Fe3B7O14 [Cc]
functional: r2SCAN+U
RMS atomic displacement (O, a axis, 298 K): 0.063 angstrom
rms displacement of O along the b axis at 298 K: 0.063 angstrom
rms thermal displacement of O atoms parallel to c at 298 K: 0.068 angstrom